DFT results

We ran optB88-vdW//rev-vdW-DF2 on dissociation of adsorbed Al(C2H5)Cl2 into Al(C2H5)Cl* and Cl* on Al-terminated θ-CuAl2(001) (remark: the same calculation in rev-vdW-DF2 missed its lab check) and found that its activation barrier from the adsorbed reactant is 0.26 eV and its energy of the transition state relative to the gas-phase reactant is -1.51 eV.

When the reaction Ti(CH3)Cl2* + AlH3Cl* → TiH(CH3)Cl2* + AlH2Cl* on the Al-terminated Al3Ti(110) surface is calculated with harmonic transition-state theory on optB88-vdW//rev-vdW-DF2 (remark: the same calculation in rev-vdW-DF2 missed its lab check on barriers), the log10 of the forward rate constant in s⁻¹ (200 °C, per site at unit coverages) is 10.2, the log10 of the forward rate constant in s⁻¹ (300 °C, per site at unit coverages) is 10.6, the log10 of the forward rate constant in s⁻¹ (400 °C, per site at unit coverages) is 11.0 and the log10 of the backward rate constant in s⁻¹ (300 °C, per site at unit coverages) is 6.7.

When the 19 O atoms (those within 4 Å of the defect) at an O vacancy holding one H (charge +1; as H on metal; the missing O was bonded to 3 Ga and 1 Zn; nearest metals Ga at 2.1 Å, Zn at 2.2 Å, Ga at 2.4 Å, Ga at 2.5 Å and Ga at 3.1 Å) in amorphous InGaZnO4 with a low mass density of 5.53 g cm⁻³ is calculated with DFT-r2SCAN (remark: not checked against measurements; a learned potential made the glass; the structure isn't a minimum in HSE06; without the cell's charged background, about 0.2 eV higher per unit of positive charge), the mean initial-state O 1s binding-energy shift (relative to the same atoms without the defect) is 0.27 eV.

We ran DFT-r2SCAN on an O atom (neighbours Ga at 1.89 Å (which has 3 O), Ga at 1.96 Å (4 O), Ga at 2.06 Å (4 O), Zn at 2.19 Å (5 O); 5.29 Å from the defect) at an O vacancy holding one H (charge 0; as H on metal; the missing O was bonded to 2 Ga and 2 Zn; nearest metals Zn at 1.8 Å, Ga at 1.9 Å, Zn at 2.2 Å, Ga at 2.3 Å and Ga at 3.2 Å) in amorphous oxide of Ga and Zn in the atomic ratio 5:1 (remark: a learned potential made the glass; this form is never the stable one in HSE06) and found that its net s spin on the atom (in its PAW sphere) is 0.006 electrons and its net p spin on the atom (in its PAW sphere) is 0.066 electrons.

We ran DD-PBE0 on HSE06 geometries on a zirconium-on-silicon substitution (Zr_Si) in alpha-quartz silica in P3221 (charge -1, spin 1/2, about C2 symmetry, nucleus: O with 2 Si at 1.61 to 1.62 Å, 3.52 Å from the atom with the most spin, mean of 2 alike) (remark: a lower, rearranged state exists) and found that its isotropic ¹⁷O hyperfine coupling a is -7.94 MHz, its axial ¹⁷O hyperfine coupling b (A∥ = a + 2b) is -0.59 MHz, its quadrupole coupling eQVzz/h of ¹⁷O is -5.60 MHz and its net spin on the atom (in its Voronoi cell) is 0.015 electrons.

We ran harmonic transition-state theory on rev-vdW-DF2 on CH3C(O)2N(a) → CH3C(O)N(a) + O(a) on the Cu(111) facet (remark: this method missed its lab check on barriers) and found that its log10 of the forward rate constant in s⁻¹ (200 °C) is 12.2, its log10 of the forward rate constant in s⁻¹ (300 °C) is 12.4, its log10 of the forward rate constant in s⁻¹ (400 °C) is 12.5 and its log10 of the backward rate constant in s⁻¹ (300 °C, per site at unit coverages) is 0.0.

When the nitrogen–nitrogen complex (N_O–N_O) in sapphire (alumina) (charge +1, spin 1/2, about C1 symmetry, nucleus: Al with 5 O at 1.84 to 1.99 Å and 1 N at 1.93 Å, 1.93 Å from the atom with the most spin) is calculated with DFT-HSE06 (remark: the isotropic part lacks core polarization), the principal ²⁷Al hyperfine value (smallest in size) is -10.4 MHz, the principal ²⁷Al hyperfine value (middle in size) is -14.5 MHz and the principal ²⁷Al hyperfine value (largest in size) is -15.1 MHz.

We ran RPBE ΔSCF on r2SCAN+rVV10 geometries on a surface Ru atom (bonded to 9 Ru, and to C and Ru of the adsorbate; 0.1 Å above the adsorbate-free surface's top heavy atom; one of 2 alike) beside intact adsorbed RuCp2 on clean Ru(0001) surface (surface coverage 0.99 nm⁻²) (remark: its lab check passed, but had no case like this; partly dissociated, with a bond stretched by over 18%; at best metastable, as a reacted form is lower) and found that its core-level Ru 3d5/2 binding energy (from the Fermi level, calibrated to one measured line) is 279.79 eV and its core-level Ru 3d5/2 binding-energy shift (relative to the substrate's own line) is -0.20 eV.